| Formula | Case | Functional | Remark | 0 K bond dissociation energy [eV] |
|---|---|---|---|---|
| gas-phase dissociation SiMe2(NHMe) → SiMe(NHMe) + CH3 | - | ωB97M-V//ωB97X-D3(BJ) | not checked against measurements | 1.91 |
| splitting of a free GeF₄(OH₂) molecule into neutral GeF₃(OH₂) and F fragments | - | r²SCAN-D4//ωB97X-D3(BJ) | not checked against measurements | 5.10 |
| the gas-phase dissociation CrCl2 → CrCl + Cl | - | PBE0-D3(BJ)//ωB97X-D3(BJ) | not checked against measurements | 3.75 |
| gas-phase dissociation HNEt2 → CH3CHNHCH2CH3 + H | parent molecule: diethylamine | ωB97M-V//ωB97X-D3(BJ) | not checked against measurements | 3.84 |
| the gas-phase dissociation ZnMe(NiPr2) → ZnMe + NiPr2 | - | ωB97M-V//ωB97X-D3(BJ) | not checked against measurements | 3.11 |
| the gas-phase dissociation MoOCl(NH2) → MoO(NH2) + Cl | - | CCSD(T)//ωB97X-D3(BJ) | not checked against measurements; some of this molecule's thresholds have a large triples correction; a ground state's spin is unsure | 4.38 |
| splitting of a free GaO(OH) molecule into neutral Ga(OH) and O fragments | - | ωB97M-V//ωB97X-D3(BJ) | not checked against measurements | 3.03 |
| gas-phase dissociation ZnCpMe → ZnCp + CH3 | - | r²SCAN-D4//ωB97X-D3(BJ) | not checked against measurements | 2.85 |
| the gas-phase dissociation TaEtCl4 → TaEtCl3 + Cl | - | ωB97M-V//ωB97X-D3(BJ) | not checked against measurements | 3.78 |
| gas-phase dissociation BMeI → BMe + I | - | CCSD(T)//ωB97X-D3(BJ) | not checked against measurements | 2.31 |
| gas-phase dissociation GeMe(NH2)2 → GeMe(NH2) + NH2 | - | r²SCAN-D4//ωB97X-D3(BJ) | not checked against measurements | 1.92 |
| the gas-phase dissociation NHtBu → NtBu + H | parent molecule: tert-butylaminyl radical | CCSD(T)//ωB97X-D3(BJ) | not checked against measurements | 3.64 |
| the gas-phase dissociation GeEtCl2 → GeCl2 + C2H5 | - | B2GP-PLYP-D3(BJ)//ωB97X-D3(BJ) | not checked against measurements | 1.17 |
| gas-phase dissociation TeHPh → TePh + H | - | PBE0-D3(BJ)//ωB97X-D3(BJ) | not checked against measurements | 2.54 |
| gas-phase dissociation Bi(OtBu) → Bi + OtBu | - | PBE0-D3(BJ)//ωB97X-D3(BJ) | not checked against measurements | 2.24 |
| the gas-phase dissociation MeC≡CMe → CH3CCCH2 + H | parent molecule: 2-butyne | CCSD(T)//ωB97X-D3(BJ) | not checked against measurements | 3.86 |